Computed values

Compound & Space group & System & Functional & Remark & Binding energy to the step (from its best terrace site to its best step site, positive if it gathers at steps) [eV] & Change in the step energy per length (on moving the H from the terrace to the step) [meV/Å] & Log10 of the ratio of its best step site's occupancy to its best terrace site's (dilute Boltzmann estimate at 25 °C) & Log10 of the ratio of its best step site's occupancy to its best terrace site's (dilute Boltzmann estimate at 200 °C) & Log10 of the ratio of its best step site's occupancy to its best terrace site's (dilute Boltzmann estimate at 400 °C) \\
\hline
cubic NiAl & Pm$\bar{3}$m & adsorbed H* on the (110) facet, unreconstructed vicinal (5 4 $\bar{1}$) surface, steps along [1$\bar{1}$1], terrace width 10.5 Å, one H atom per 9.9 Å of step length & r2SCAN+rVV10 on rescaled PBEsol geometries & this method missed its lab check & 0.09 & -9 & 1.5 & 1.0 & 0.7 \\